First-principles data

amorphous InGaZnO_x (In/Ga/Zn molar ratio 1/3/2), O atom (bonded to 2 Ga and 1 Zn at 1.80 to 1.92 Å), defect-free, quenched sample 2 by r²SCAN (remark: such values missed their lab check; a learned potential made the glass) -> ¹⁷O quadrupolar coupling constant C_Q 5.38 MHz, asymmetry parameter of the nuclear quadrupole interaction 0.48
low-density amorphous structure of InGaZnO4 at 5.24 grams per cubic centimetre, O atom (bonded to 1 Ga and 2 Zn at 1.82 to 2.07 Å), defect-free, quenched sample 6 by HSE06 on r2SCAN geometries (remark: such values missed their lab check; a learned potential made the glass) -> ¹⁷O quadrupolar coupling constant C_Q 4.73 MHz
amorphous gallium-zinc oxide (5:1 Ga:Zn), O atom (bonded to 3 Ga at 1.83 to 1.92 Å), defect-free, quenched sample 2 by HSE06 on r2SCAN geometries (remark: such values missed their lab check; a learned potential made the glass) -> ¹⁷O quadrupolar coupling constant C_Q 6.35 MHz
Ga2O3 (amorphous), O atom (bonded to 3 Ga at 1.81 to 2.23 Å), defect-free, quenched sample 3 by r²SCAN (remark: such values missed their lab check; a learned potential made the glass) -> ¹⁷O quadrupolar coupling constant C_Q 4.18 MHz, asymmetry parameter of the nuclear quadrupole interaction 0.04
amorphous indium-gallium oxide (1:5 In:Ga), O atom (bonded to 3 Ga; 2.53 Å from the defect) at an O vacancy (charge 0; the missing O was bonded to 3 Ga; nearest metals Ga at 1.5 Å, Ga at 1.6 Å, Ga at 2.3 Å, In at 3.1 Å and Ga at 3.4 Å) by r²SCAN (remark: such values missed their lab check; a learned potential made the glass) -> ¹⁷O quadrupolar coupling constant C_Q 6.18 MHz, asymmetry parameter of the nuclear quadrupole interaction 0.51
amorphous gallium-zinc oxide (1:1 Ga:Zn), O atom (bonded to 2 Ga and 2 Zn; 3.32 Å from the defect) at interstitial H (charge +1; as a hydroxyl; nearest metals Ga at 2.2 Å, Zn at 2.4 Å, Zn at 2.5 Å, Zn at 2.6 Å and Ga at 2.7 Å) by LAK on r2SCAN geometries (remark: such values missed their lab check; a learned potential made the glass) -> ¹⁷O quadrupolar coupling constant C_Q 2.17 MHz
amorphous In-Ga oxide (In:Ga = 1:2), O atom (bonded to 3 Ga; 2.88 Å from the defect) at an O vacancy holding two H (charge 0; as two H on metals; the missing O was bonded to 1 In and 2 Ga; nearest metals Ga at 1.9 Å, In at 2.4 Å, In at 3.1 Å, Ga at 3.3 Å and Ga at 3.4 Å) by HSE06 on r2SCAN geometries (remark: such values missed their lab check; a learned potential made the glass; includes a lasting rearrangement of the glass) -> ¹⁷O quadrupolar coupling constant C_Q 6.52 MHz
amorphous In-Ga oxide (In:Ga = 1:1), O atom (bonded to 2 In and 1 Ga; 2.65 Å from the defect) at an O vacancy holding one H (charge -1; as H on metal; the missing O was bonded to 3 In and 1 Ga; nearest metals In at 2.0 Å, Ga at 2.1 Å, In at 2.2 Å, In at 2.4 Å and Ga at 3.2 Å) by HSE06 on r2SCAN geometries (remark: such values missed their lab check; a learned potential made the glass; it may ionize in a larger cell; metals trap two of the electrons, and in HSE06 such forms are almost never as stable as charge +1) -> ¹⁷O quadrupolar coupling constant C_Q 4.79 MHz